r2SCAN+rVV10 predicts that La in place of Hf at the 180° domain wall on (010) in polar orthorhombic (Pca21) HfO2 (with the tetragonal pattern reversed and the polar layers in register, which is locally Pbca, at -2% biaxial strain across the polar axis, charge -1, defect at (0, 0, 0) of the non-polar parent's cell, one defect per 52 Å² of wall) has a minimum bond length at La in the minimum-energy configuration at the domain wall of 2.21 Å, a Bader charge of La at its most stable site at the domain wall of 2.13 e, a shortest bond distance around La in the more stable domain of 2.20 Å and a Bader partial charge of the lanthanum atom in its preferred domain of 2.13 e.